MnMgCaP2 in P3m1, trigonal | HSE06 | theoretical direct band gap: 1.72 eV
Ru3Si in I-4, tetragonal | r2SCAN | mean atomic volume: 13.3 Å³ per atom
NaCoH4 in Imma | r2SCAN (remark: the crystal is unstable) | reaction energy for H2 evolution: -0.82 eV per molecule
Ra4CsB3N6 in Im-3m, cubic | HSE06 | theoretical direct band gap: 3.21 eV
YMn2GaGe in I4mm | r2SCAN | formation enthalpy: -0.56 eV/atom
Be3Mn in Pmmn, orthorhombic | r2SCAN | magnetization M: 0.00 Bohr magnetons per atom
In2ScN3 in P3m1, trigonal | r2SCAN | formation enthalpy: -0.72 eV/atom
SrRu2SiBi2 in P1, triclinic | r2SCAN | mean atomic volume: 24.1 Å³ per atom